* silver at the coincidence-lattice interface of iridium (111) with the oxygen-terminated (0001) face of α-quartz SiO₂, one solute atom per 0.83 nm², with SiO₂ strained -0.4% and -0.4% to fit a 13:4 surface-cell match at 13.9° rotation: DFT (r2SCAN) (remark: not checked against measurements; an idealized interface, with no sites tried inside the SiO2; the partner has distorted; the fracture surfaces are metastable; the bare oxygen-rich face may have a lower form) E_seg,FS (solute, bulk Ir substitutional site to Ir fracture surface, negative if bound) -1.44 eV
* Ir Σ5 (001) twist GB (fcc) with Ag, one segregated atom for every 0.74 nm² of boundary: DFT (r2SCAN) (remark: not checked against measurements) free-surface segregation energy, ΔE_seg^FS, relative to substitutional solute in bulk Ir, for the lowest-energy site on either fracture surface (negative = segregation favored) -1.96 eV
* W at the coincidence interface of Ir(111) with bcc Ta(110), one solute atom per 0.77 nm², matched at 6:5 surface cells, rotated by 19.5°, Ta strained by 0.8% and -1.3%: DFT (r2SCAN) (remark: not checked against measurements; an idealized interface, with no sites tried inside the Ta; the conductor would break within itself first) E_seg,FS (solute, bulk Ir substitutional site to Ir fracture surface, negative if bound) -0.39 eV